Computed values

| compound | space group | case | functional | energy in RPBE above the mixture of its competing phases [meV per atom] |
|---|---|---|---|---|
| Ra2SrMoO6 | I4/m | compare: mixture | RPBE against the same mixture | -31 |
| LiAlC | Pnma | compare: mixture | RPBE against the same mixture | 19 |
| HoNiSb2 | P4/nmm | compare: mixture | RPBE against the same mixture | 28 |
| ThRu3Si2 | P6/mmm | compare: mixture | RPBE against the same mixture | 44 |